Computed values

Na2AgNpO6 (space group C2/m) by DFT-HSE06 (remark: Its Ag is formally divalent, but has no moment here. Opposed spins weren't tried, and may lie lower and have a far wider gap, so this state and its values may be false) → calculated least direct gap 2.04 eV, calculated band gap with spin-orbit coupling 1.71 eV, calculated least direct gap with spin-orbit coupling 1.93 eV